Within r2SCAN+rVV10, the reaction Si-H* + SiMe3Cl → Si-Cl* + SiHMe3 (ligand's swap with surface hydrogen) on Si(100)-(2×1):H, one H per surface dimer atom (1.18 nm² surface cell) is found to have a bond distance of the new Si-Cl bond in the product state of 2.08 angstrom.